Computed values

hexagonal Ca2CuAl3 (P63/mmc), (10-10) facet, 4.8 Å film
functional: r²SCAN
density of states within about 0.2 eV of the Fermi level: 0.532 states/eV per atom

tetragonal PtIn5 (I4/mcm), (100) facet, 3.5 Å film
functional: HISS
density of states within about 0.2 eV of the Fermi level: 0.502 states/eV per atom

tetragonal LaRh2P2 (P4/nmm), (100) facet, 12.5 Å film
functional: HSE
density of states within about 0.2 eV of the Fermi level: 0.243 states/eV per atom

full-Heusler TiRu2Ge, (110) facet, 4.3 Å film
functional: TASK
density of states within about 0.2 eV of the Fermi level: 0.566 states/eV per atom

rhombohedral BaNiSn2 (R-3m), (11-20) facet, 6.5 Å film
functional: HSE
density of states within about 0.2 eV of the Fermi level: 0.463 states/eV per atom

tetragonal CaNiCN (P4/nmm)
functional: DFT-LDA
density of states within about 0.2 eV of the Fermi level: 0.308 states/eV per atom

Ni3Ge, slab model of the (100) surface, about 9 Å thick
functional: DFT-LDA
density of states within about 0.2 eV of the Fermi level: 0.960 states/eV per atom

rhombohedral Nb6Cr7 (R-3m), (10-11) facet, 12.5 Å film
functional: GGA-PBEsol
density of states within about 0.2 eV of the Fermi level: 1.176 states/eV per atom

hexagonal Hf2IrAl3 (P63/mmc), (10-10) facet, 4.5 Å film
functional: N12
density of states within about 0.2 eV of the Fermi level: 1.143 states/eV per atom

hexagonal NbCrSi (P-62m)
functional: HSEsol
density of states within about 0.2 eV of the Fermi level: 0.355 states/eV per atom

tetragonal LaScPt2Zn (I-4m2), (100) facet, 8.1 Å film
functional: MS-B86bl
density of states within about 0.2 eV of the Fermi level: 0.744 states/eV per atom

NbV2Ga2, (001) film, about 10 Å thick ({110} on the underlying tetragonal axes), with Ti for the outermost V
functional: HSE12s
density of states within about 0.2 eV of the Fermi level: 0.395 states/eV per atom
spin polarisation near the Fermi level: 12.11 %
largest spin moment on one atom: 1.804 μB

tetragonal ordered Sr0.5Ca1.5Zn (P4/mmm)
functional: HSE
density of states within about 0.2 eV of the Fermi level: 0.661 states/eV per atom

tetragonal ZrAu (P4/mmm), (101) facet, 9.8 Å film
functional: HSE
density of states within about 0.2 eV of the Fermi level: 1.004 states/eV per atom

monoclinic ZrNbSe4 (P2/m)
functional: HSE06+D3(BJ)
density of states within about 0.2 eV of the Fermi level: 0.342 states/eV per atom

orthorhombic YRu2CP (Cmcm), (100) facet, 5.6 Å film
functional: optB88-vdW
density of states within about 0.2 eV of the Fermi level: 0.729 states/eV per atom